crystal, case, theory, remark, result
interstitial fluorine impurity at the Σ5 (310)[001] symmetric tilt grain boundary of CsCl-type NiAl, one segregated atom for every 0.78 nm² of boundary, RPBE, not checked against measurements, segregation energy from an interstitial site in bulk NiAl (negative if bound) (most stable site) -2.04 eV
interstitial C at the coincidence interface of NiAl(110) with Ta-terminated WC-type TaN(0001), "one solute atom per 1.51 nm², matched at 13:20 surface cells, rotated by 16.1°, TaN strained by 1.5% and -0.6%", DFT-r2SCAN, "not checked against measurements; an idealized interface, with no sites tried inside the TaN", segregation energy from an interstitial site in bulk NiAl (negative if bound) (most stable site) -3.01 eV
interstitial F at the NiAl(110)/O-terminated α-quartz SiO2(0001) interface, "Γ = 1/1.74 atoms/nm², 15:8 interface supercell, twisted by 30°, SiO2 lattice strained 2.9% and 0.8%", DFT-r2SCAN, "not checked against measurements; an idealized interface, with no sites tried inside the SiO2; the partner has distorted", segregation energy from an interstitial site in bulk NiAl (negative if bound) (most stable site) -4.24 eV
NiAl(110) / cubic 3C-SiC(111) (Si-terminated) coincidence interface containing interstitial N, "ground-state interstitial site, one solute per 1.16 nm² of interface, 10:14 surface-cell match, rotation angle 10.9°, SiC under 1.4% and -0.6% in-plane strain", DFT-r2SCAN, "not checked against measurements; an idealized interface, with no sites tried inside the SiC", segregation energy from an interstitial site in bulk NiAl (negative if bound) -2.93 eV